DFT results

With r2SCAN, we obtain for Ti at the Rh(111)/TaN(0001) coincidence interface with N-terminated WC-type TaN (area per solute 1.00 nm², supercell with 16:13 surface cells, rotation angle 13.9°, in-plane strains in TaN of 1.5% and 1.5%) (remark: not checked against measurements; an idealized interface, with no sites tried inside the TaN) a segregation energy from a substitutional site in bulk Rh (negative if bound) (most stable site) of -1.19 eV.
With r2SCAN, we obtain for Pd segregated at the Σ5 (210)[001] symmetric tilt grain boundary in fcc Rh (one solute per 0.81 nm² of boundary area) (remark: this method missed its lab check) a segregation energy from a substitutional site in bulk Rh (negative if bound) (most stable site) of -0.42 eV.
Calculations on Ru at the coincidence-lattice interface between Rh(111) and Si-terminated 3C-SiC(111) (substituting on the most compressed Rh site, one solute atom per 0.75 nm², matched at 4:3 surface cells, rotated by 30°, SiC strained by 0.7% and 0.7%) with r2SCAN (remark: not checked against measurements; an idealized interface, with no sites tried inside the SiC) yield a segregation energy from a substitutional site in bulk Rh (negative if bound) of 0.02 eV.